Crystal & Symmetry & System & experimental value & Method & Remark & Enthalpy of formation [eV/atom] \\
\hline
Cd5HgS2Se4 & P3, no. 143 & - & - & SevenNet-0 (machine-learned potential) & - & -0.55 \\
Mg4SnSb & P4/mmm, no. 123 & - & - & DFT-LDA & doubtful: it includes the strain energy of another functional's geometry & -0.21 \\
In2Te5(I) & Cc & - & In2Te5 (phase not stated): formation enthalpy = -175.3 kJ/mol (298.15 K) & rVV10 & - & -0.19 \\
ZrTiS2Se2 & P2/m, no. 10 & - & - & rev-vdW-DF2 & - & -1.42 \\
LaSeO & Cmce & - & - & r²SCAN & doubtful: it includes the strain energy of another functional's geometry & -2.87 \\
Ca3W2N6 & I4/mmm, no. 139 & - & - & r²SCAN & - & -1.10 \\
Ti3WIr2 & P4/mmm, no. 123 & - & - & rev-vdW-DF2 & doubtful: it includes the strain energy of another functional's geometry & -0.62 \\
Sc4Ni2ZnGa & R-3m & - & - & GGA-PBEsol & - & -0.49 \\
LaPdNiGe2 & P4/nmm & - & - & optB88-vdW & doubtful: it includes the strain energy of another functional's geometry & -0.73 \\
Rb3Li3Zn2CdS6 & F222, no. 22 & - & - & PET-MAD-S 1.6 (machine-learned potential) & - & -1.33 \\
PdNb2S4Se2 & C2/m & sheet, 1 layer & - & SevenNet-0 (machine-learned potential) & doubtful: it includes the strain energy of another functional's geometry & -0.75 \\
Tl3WO3F3 & R3, no. 146 & - & - & HSE & doubtful: it relaxed to a cell whose proportions differ from the given one's by over 8% & -1.94 \\
Sc2InN3 & Pmmn, no. 59 & - & - & HSE & doubtful: it includes the strain energy of another functional's geometry & -1.28 \\
PdSeI2 & P-1, no. 2 & - & - & MACE-MPA-0+D3(BJ) (machine-learned potential) & - & -0.42 \\
Co3CuAl4 & P4/mmm, no. 123 & - & - & DFT-LDA & doubtful: it includes the strain energy of another functional's geometry & -0.58 \\
Ti3Cu3O & Fd-3m, no. 227 & - & - & optPBE-vdW & doubtful: it includes the strain energy of another functional's geometry & -0.89 \\
MgHg2ZnS4 & R3m & - & - & r²SCAN & - & -0.75 \\
Sr4BiP2 & I-42d, no. 122 & - & - & DFT-LDA & doubtful: it includes the strain energy of another functional's geometry & -0.99 \\
TiTa & Cmmm, no. 65 & - & - & GGA-PBEsol & - & 0.08 \\
TiSn4S8Se2 & C2/m, no. 12 & ultrathin sheet, 1 ML & - & rev-vdW-DF2 & - & -0.55 \\
SrZn2Ge2 & P4/nmm & - & - & rev-vdW-DF2 & doubtful: it includes the strain energy of another functional's geometry & -0.37 \\
FeRu2Ni2Cu & C2, no. 5 & - & - & GGA-PBEsol & not the ground state & 0.18 \\
Sc6IrTeSe & P-62c, no. 190 & - & - & PET-OMAD-S (machine-learned potential) & - & -0.93 \\
AsSeCl & P63mc, no. 186 & - & - & PET-OMat-S (machine-learned potential) & doubtful: it includes the strain energy of another functional's geometry & -0.45 \\